Compound, System, Method, Remark, Equilibrium trap charge state with EF at Ev of a-HfO2 [e], Most stable charge state when EF lies at the CBM of a-HfO2 [e]
Hf_Al defect near the interface between amorphous HfO2 and the amorphous Al2O3 beneath it, "at a depth of 1.1 Å in amorphous Al2O3 from interface 1, 5-fold coordinated by O", HSE06, one site in one model; shallow levels aren't counted, 1, -1